DFT results

Crystal; Symmetry; Case; Functional; Remark; Electrical resistivity at 300 K [μΩ-cm]
IrCu3; I4/mmm; -; DFT (r2SCAN); -; 19.9
YNb2Ru3; P4/mmm; -; DFT-PBEsol; -; 66.8
HfTi2IrAu2Al3; Amm2; -; DFT (r2SCAN); -; 68.6
Mg6In2N; Fm-3m; -; DFT (r2SCAN); -; 15.2
Mo2RuNi; Pmm2; -; DFT (r2SCAN); -; 39.1
Zr2LiAu; P4/mmm; using the Zr2PdAu cell parameters; DFT-PBEsol; doubtful; 40.8
SrCuGe2Si; I4mm; -; DFT-PBEsol; -; 13.8
Zr2HfIn3; P4/mmm; -; DFT (r2SCAN); -; 14.9
VTa2; I4/mmm; -; DFT (r2SCAN); -; 26.6
GaAlNAs; R3m; [0001], [11-20] shear strain component = +2.4%; DFT (r2SCAN); doubtful; 72.5
TiIrAl; P-62m; -; DFT-PBEsol; doubtful; 108.2
Ta2P3; P-6m2; using the Mo2P3 cell parameters; DFT-PBEsol; -; 48.2
MgAuZn; Pm; -; DFT-PBEsol; -; 8.2
Sr2CuIn3; Cm; -; DFT (r2SCAN); -; 58.7
ScPd2Ga; P63/mmc; -; DFT-PBEsol; -; 22.9
T′-lanthanum cuprate; I4/mmm; under biaxial strain of -2% in the (001) plane; DFT-PBEsol; -; 17.7